Simulation summary

[DFT (LDA)] Ge₂Nb₃C₃Sn₂ (space group R3m, No. 160): density = 6.736 g/cm³, mean distance to the nearest neighbour = 2.243 Å, lattice constant a = 3.313 Å, lattice constant c = 54.26 Å, mean distance from the Nb site to its first shell of neighbours = 2.059 Å
[DFT-PBEsol] RbAlPBr (space group Cc): density = 2.974 g/cm³, mean distance to the nearest neighbour = 2.649 Å, lattice constant a = 7.604 Å, lattice constant b = 12.05 Å, lattice constant c = 5.896 Å, β of the conventional cell = 112.6 °
[DFT-PBEsol] Sr2NbTiO6 (space group P4/mmm): density = 5.502 g/cm³, mean distance to the nearest neighbour = 2.123 Å, lattice constant a = 3.962 Å, lattice constant c = 7.920 Å, mean distance from the Nb site to its 6 nearest neighbours = 1.985 Å
[DFT-r2SCAN] Cs2SnBr3I3 (space group R3m): density = 4.407 g/cm³, mean distance to the nearest neighbour = 3.023 Å, lattice constant a = 8.169 Å, lattice constant c = 19.66 Å, mean distance from the Sn site to its 6 nearest neighbours = 2.757 Å